First-principles data

formula; space group; case; method; remark; result
the gas-phase dissociative ionization e⁻ + SiCl4(NHMe2) → SiCl4 + HNMe2⁺ + 2 e⁻; -; -; r²SCAN-D4//ωB97X-D3(BJ); not checked against measurements; Eth (thermochemical, 0 K) 8.10 eV
IGZO (InGaZnO₄); P2/m, no. 10; F–N complex (F_O–N_O), no cation disorder, lowest-energy defect geometry at each charge; DD-r²SCAN; not checked against measurements; "minimum principal component of the elastic dipole tensor for q = 0 (positive = expansive) 2.1 eV; second-largest principal component of the elastic dipole tensor for charge state 0 (positive if the defect expands the lattice) 3.2 eV; P1 in the 0 charge state (elastic dipole principal values ordered P1 ≥ P2 ≥ P3, positive for dilatation of the crystal) 5.6 eV"
gaseous SbO2; -; name: antimony dioxide; ωB97X-D3(BJ); -; "harmonic vibrational wavenumber (mode 1 of 3, in increasing order) 176 cm^-1; harmonic vibrational wavenumber (mode 2 of 3, in increasing order) 572 cm^-1; harmonic vibrational wavenumber (mode 3 of 3, in increasing order) 919 cm^-1"
HfCl₄ on an a-Al₂O₃ surface with an OH density of 7.2 nm⁻²; -; adsorbed as the whole molecule, 0.90 per square nanometre; ωB97M-V//r²SCAN+rVV10; "not checked against measurements; one small patch, and a learned potential made the glass; the surface is metastable, as it has a lower form; a bond of the surface opens"; adsorption energy (negative if bound) -2.84 eV
reaction Co(CH3N(CH3)CH2CHN(CH3)CH3)Cl* → Co(CH3N(CH3)CH2CHN(CH3)CH3)* + Cl* on Co(0001); -; -; rev-vdW-DF2; -; "breaking Co-Cl bond distance at the TS 2.79 Å; rigid-slab imaginary frequency at the first-order saddle point, given as a positive number 80 cm^-1; net atomic Bader charges summed over the adsorbate in the transition state -0.44 e; ZPVE correction to the forward barrier height -0.01 eV"
Nd-doped wurtzite GaN with Nd on 25% of cation sites; -; cell and ions relaxed to zero stress, one Ga₃₆Nd₁₂N₄₈ SQS cell, single ferroelectric domain; r²SCAN; not checked against measurements; "C11 235 GPa; C12 115 GPa; C13 105 GPa; C33 255 GPa; C44 60 GPa"
amorphous In-Ga-Zn oxide (In:Ga:Zn = 1:1:4); -; "Zn atom (bonded to 3 O and 1 H; to 4 O without the defect; 1.73 Å from the defect) at an O vacancy holding one H (charge +1; as H on metal; the missing O was bonded to 4 Zn; nearest metals Zn at 2.1 Å, Zn at 2.3 Å, Zn at 2.4 Å, Zn at 2.6 Å and Zn at 3.3 Å)"; r²SCAN; "such values missed their lab check; a learned potential made the glass; includes a lasting rearrangement of the glass"; "zinc-67 quadrupolar coupling C_Q -17.5 MHz; asymmetry parameter η of the electric field gradient tensor 0.51"
TiN; Fm-3m; in tension along [110], other stresses relaxed; r²SCAN; -; "interatomic distance of the most elongated Ti-N neighbor pair at 0% strain in tension 2.116 Å; interatomic distance of the most elongated Ti-N neighbor pair at 1% strain in tension 2.123 Å; interatomic distance of the most elongated Ti-N neighbor pair at 2.5% strain in tension 2.135 Å; interatomic distance of the most elongated Ti-N neighbor pair at 5% strain in tension 2.155 Å; interatomic distance of the most elongated Ti-N neighbor pair at 7.5% strain in tension 2.177 Å; interatomic distance of the most elongated Ti-N neighbor pair at 10% strain in tension 2.200 Å"
gaseous TaCl⁻; -; anion of: tantalum monochloride; ωB97M-V//ωB97X-D3(BJ); -; ground-state multiplicity 4
gaseous Hf(NMe2)(OH)2⁻; -; singlet, anion of: (dimethylamido)dihydroxohafnium; ωB97X-D3(BJ); -; "internuclear separation R(Hf–N) 2.071 Å; distance from central Hf to ligand O 1.995 Å; narrowest N–Hf–O angle 115 degrees; maximum bond angle θ(N-Hf-O) 116 degrees; O–Hf–O angle 123 degrees"
gas-phase reaction SbH2F → SbH + HF; -; -; ωB97M(2)//PBE0-D3(BJ); not checked against measurements; ΔrH(298 K) 121.9 kJ mol⁻¹
the reaction SiCl2* → SiCl* + Cl* on Si-terminated ZrSi2(021) (axes c < a < b); -; -; rev-vdW-DF2; "this method missed its lab check; the saddle is mainly another motion than the bond's breaking"; "ETS − EIS, with the adsorbed reactant as initial state 0.21 eV; transition-state energy referenced to the vapor-phase reactant -2.11 eV"